Calculations on the (La_Hf + V_O) complex in monoclinic HfO2 (P2_1/c) (charge 0, spin 1/2, on the O site with 3 Hf at a mean 2.08 Å, about C1 symmetry, nucleus: Hf with 7 O at 2.03 to 2.26 Å, 3.52 Å from the atom with the most spin) with HSE06 (remark: hardly checked against measurements for such a metal; the orbital term is left out, and may be large; the isotropic part lacks core polarization) yield a ¹⁷⁷Hf isotropic hyperfine parameter a_iso of 13.9 MHz and a ¹⁷⁷Hf dipolar HFC A_dip (A∥ = A_iso + 2A_dip) of 0.62 MHz.